Simulation summary

With HSE06 ΔSCF on r²SCAN+rVV10 geometries, we obtain for a C atom (in C6H17HfN2Se; bonded to 2 H, N and C; one of 2 alike) of the adsorbed product of the step O-Hf(NEtMe)3* + H2Se → O-Hf(NEtMe)2(SeH)* + HNEtMe (earlier: Hf(NEtMe)4 binds at O-H and loses NEtMe as HNEtMe) on silanol-terminated SiO$_{2}$ (α-cristobalite, (101) face) with 4.9 single ≡Si–OH sites per nm² (adsorption density 0.61 nm⁻²) (remark: its lab check passed, but had no case like this; the product may have lower forms) a C 1s core-level binding energy (CLBE, from the surface's pre-adsorption vacuum level, aligned to one measured peak) of 290.58 eV.